HSE06 on r²SCAN geometries run on low-density amorphous InGaZnO₄ (4.75 g/cm³), O atom (bonded to 3 In and 1 Ga; 3.56 Å from the defect) at interstitial H (charge +1; as a hydroxyl; nearest metals In at 2.8 Å, In at 2.8 Å, Ga at 2.8 Å, In at 2.9 Å and Ga at 2.9 Å) (remark: such values missed their lab check; a learned potential made the glass) finished: quadrupole coupling C_Q of ¹⁷O = -0.69 MHz
rev-vdW-DF2 run on Mo(C₂H₅)Br₃* on Mo(110) (remark: this method missed its lab check; some starts fell apart, so it may be short-lived) finished: formation energy (against Mo(s), HBr(g), CH4(g) and H2(g)) = -4.44 eV